Computed values

r²SCAN+rVV10 run on intermetallic W3Cr2 (110) surface in P4/mmm, film thickness 8.6 Å finished: work function Φ = 5.0 eV